Compound  Symmetry  System  Functional  Remark  Result
orthorhombic ZnSiSbP  I2_12_12_1, orthorhombic  -  GGA-PBEsol  -  formation energy per atom -0.06 eV atom⁻¹
tetragonal Pt6IrFe  I4/mmm, tetragonal  +1% biaxial strain in the (001) plane  r²SCAN  -  mean atomic volume 15.0 Å³/atom
Ta3RhFe2Al3  P-62m  -  HSE  -  lowest optical-branch frequency at the BZ center (negative for an imaginary mode) 75.01 cm⁻¹
orthorhombic Ta2Se5  Pmmn, orthorhombic  -1% biaxial strain in the (001) plane  GLLB-SC  -  electron effective mass m* 0.59 m₀
orthorhombic GeCPb6  Cmm2, orthorhombic  -  r²SCAN  doubtful  mean density of states in a window of roughly ±0.2 eV centred on E_F 0.304 states/eV per atom
orthorhombic PbGe2SSe2  Imm2, orthorhombic  at 2 GPa  HSE  -  theoretical E_g^dir 0.472 eV; median photon energy hν for optical transitions 2.850 eV
orthorhombic HgPb2SSe2  Cmc2_1, orthorhombic  -  r²SCAN  -  theoretical band gap 0.78 eV
cubic AgTa3  Pm-3n, cubic  -  GGA-PBEsol  -  mean density of states in a window of roughly ±0.2 eV centred on E_F 1.488 states/eV per atom; G_VRH 61.18 GPa; Young's modulus (Voigt–Reuss–Hill average) 166.6 GPa; elastic tensor component C11 373.5 GPa; elastic tensor component C12 114.0 GPa; elastic tensor component C44 35.01 GPa